Simulation summary

GFN1-xTB (tight binding) run on wurtzite AlP finished: elastic constant C44 = 30.81 GPa, Poisson's ratio (Hill average) = 0.272, Vickers hardness (empirical estimate) = 5.593 GPa, longitudinal speed of sound in a polycrystal = 7.264 km/s, transverse speed of sound in a polycrystal = 4.069 km/s, elastic Debye temperature = 484.8 K; vs experiment: AlP (F-43m): microindentation hardness 5.5 GPa, Debye temperature 687 K (300 K)
PET-OMat-S (machine-learned potential) run on GeNbSiZr (R3m) finished: elastic constant C44 = 93.72 GPa, Poisson's ratio (Hill average) = 0.338, longitudinal speed of sound in a polycrystal = 5.469 km/s, transverse speed of sound in a polycrystal = 2.707 km/s, elastic Debye temperature = 340.0 K
SevenNet-0 (machine-learned potential) run on N2WZr (P3m1) finished: elastic constant C44 = 73.72 GPa, Poisson's ratio (Hill average) = 0.360, longitudinal speed of sound in a polycrystal = 6.282 km/s, transverse speed of sound in a polycrystal = 2.937 km/s, elastic Debye temperature = 442.2 K
PET-OMAD-S (machine-learned potential) run on Cd2HgSeTe2 (I-4m2) finished: elastic constant C44 = 18.51 GPa, Poisson's ratio (Hill average) = 0.370, longitudinal speed of sound in a polycrystal = 3.028 km/s, transverse speed of sound in a polycrystal = 1.377 km/s, elastic Debye temperature = 145.2 K
PET-OMat-S (machine-learned potential) run on N4RuW3 (P3m1) finished: elastic constant C44 = 45.56 GPa
PET-OMAD-S+D3(BJ) (machine-learned potential) run on CdS2Zn (P3m1) finished: elastic constant C44 = 18.68 GPa, Poisson's ratio (Hill average) = 0.357, longitudinal speed of sound in a polycrystal = 4.619 km/s, transverse speed of sound in a polycrystal = 2.175 km/s, elastic Debye temperature = 263.1 K
PET-OMAD-S+D3(BJ) (machine-learned potential) run on Zr2S3Se (P3m1) finished: elastic constant C44 = 20.60 GPa
DFT-PBEsol run on HgSeTeZn (R3m) (remark: doubtful) finished: elastic constant C44 = 15.85 GPa, Poisson's ratio (Hill average) = 0.358, longitudinal speed of sound in a polycrystal = 3.148 km/s, transverse speed of sound in a polycrystal = 1.479 km/s, elastic Debye temperature = 162.6 K
DFT (LDA) run on CuI2Na (P4/mmm) finished: elastic constant C44 = 12.70 GPa
rSCAN run on W (Im-3m) finished: elastic constant C44 = 143.9 GPa, Poisson's ratio (Hill average) = 0.296, longitudinal speed of sound in a polycrystal = 5.265 km/s, transverse speed of sound in a polycrystal = 2.835 km/s, elastic Debye temperature = 376.4 K; vs experiment: C44 151 GPa (bcc, single crystal, 298 K), Poisson's ratio 0.28 (wire), longitudinal speed of sound 5.2496 km/s, transverse speed of sound 2890 m/s (298 K, annealed), Debye temperature 310 K (approximate value)
PET-OMat-S (machine-learned potential) run on Mn6Co2CN (P4/mmm) finished: elastic constant C44 = 44.41 GPa, Poisson's ratio (Hill average) = 0.278, longitudinal speed of sound in a polycrystal = 5.126 km/s, transverse speed of sound in a polycrystal = 2.841 km/s, elastic Debye temperature = 424.4 K
MACE-MPA-0 (machine-learned potential) run on Co3GeSi2Ti3 (P-62m) finished: elastic constant C44 = 115.8 GPa, Poisson's ratio (Hill average) = 0.316, longitudinal speed of sound in a polycrystal = 6.738 km/s, transverse speed of sound in a polycrystal = 3.494 km/s, elastic Debye temperature = 491.6 K